[ωB97X-D3(BJ)] gaseous MeC≡CMe⁺, doublet, cation of: 2-butyne: shortest C-H bond length = 1.093 Å, longest C-H bond length = 1.106 Å, shortest C-C bond length = 1.244 Å, longest C-C bond length = 1.428 Å
[ωB97X-D3(BJ)] gaseous NMe2Pr, name: N,N-dimethylpropylamine: shortest C-H bond length = 1.100 Å, longest C-H bond length = 1.115 Å, C-C bond length = 1.529 Å, shortest C-N bond length = 1.452 Å, longest C-N bond length = 1.459 Å
[ωB97X-D3(BJ)] gaseous Hdmamp⁺, doublet, cation of: 1-dimethylamino-2-methyl-2-propanol: shortest C-H bond length = 1.095 Å, longest C-H bond length = 1.105 Å, C-N bond length = 1.444 Å, shortest C-C bond length = 1.529 Å, longest C-C bond length = 1.562 Å, C-O bond length = 1.425 Å
[ωB97X-D3(BJ)] gaseous isoprene⁺, doublet, cation of: 2-methyl-1,3-butadiene: shortest C-H bond length = 1.095 Å, longest C-H bond length = 1.102 Å, shortest C-C bond length = 1.379 Å, longest C-C bond length = 1.498 Å
[ωB97X-D3(BJ)] gaseous CH3CHF2⁺, doublet, cation of: 1,1-difluoroethane: shortest C-H bond length = 1.088 Å, longest C-H bond length = 1.104 Å, C-C distance = 1.862 Å, C-F bond length = 1.282 Å
[ωB97X-D3(BJ)] gaseous acnac, name: the neutral radical of the 4-methylamino-3-penten-2-onato ligand: shortest C-H bond length = 1.094 Å, longest C-H bond length = 1.105 Å, shortest C-N bond length = 1.310 Å, longest C-N bond length = 1.447 Å, shortest C-C bond length = 1.430 Å, longest C-C bond length = 1.518 Å
[ωB97X-D3(BJ)] gaseous MeNH2⁺, doublet, cation of: methylamine: shortest C-H bond length = 1.091 Å, longest C-H bond length = 1.113 Å, C-N distance = 1.414 Å, N-H bond length = 1.021 Å
[ωB97X-D3(BJ)] gaseous Me-amd⁻, singlet, anion of: the neutral radical of the N,N'-dimethylacetamidinato ligand: shortest C-H bond length = 1.099 Å, longest C-H bond length = 1.117 Å, shortest C-N bond length = 1.331 Å, longest C-N bond length = 1.441 Å, C-C bond length = 1.529 Å
[ωB97X-D3(BJ)] gaseous EtPO3H2⁺, doublet, cation of: ethylphosphonic acid: shortest C-H bond length = 1.098 Å, longest C-H bond length = 1.104 Å, C-C distance = 1.536 Å, C-P bond length = 1.758 Å, shortest P-O bond length = 1.551 Å, longest P-O bond length = 1.595 Å
[ωB97X-D3(BJ)] gaseous CH3CF=CH2⁺, doublet, cation of: 2-fluoropropene: shortest C-H bond length = 1.084 Å, longest C-H bond length = 1.100 Å, shortest C-C bond length = 1.415 Å, longest C-C bond length = 1.459 Å, C-F bond length = 1.286 Å
[ωB97X-D3(BJ)] gaseous Me2NNH2⁺, doublet, cation of: 1,1-dimethylhydrazine: shortest C-H bond length = 1.088 Å, longest C-H bond length = 1.094 Å, C-N bond length = 1.458 Å, N-N distance = 1.319 Å, N-H bond length = 1.012 Å
[ωB97X-D3(BJ)] gaseous StBu⁻, singlet, anion of: tert-butanethiyl radical: shortest C-H bond length = 1.102 Å, longest C-H bond length = 1.111 Å, C-C bond length = 1.537 Å, C-S bond length = 1.827 Å
[ωB97X-D3(BJ)] gaseous AcOEt⁺, doublet, cation of: ethyl acetate: shortest C-H bond length = 1.096 Å, longest C-H bond length = 1.106 Å, shortest C-C bond length = 1.499 Å, longest C-C bond length = 1.506 Å, shortest C-O bond length = 1.266 Å, longest C-O bond length = 1.502 Å
[ωB97X-D3(BJ)] gaseous MeN=CH2⁺, doublet, cation of: N-methylmethanimine: shortest C-H bond length = 1.091 Å, longest C-H bond length = 1.102 Å, shortest C-N bond length = 1.232 Å, longest C-N bond length = 1.417 Å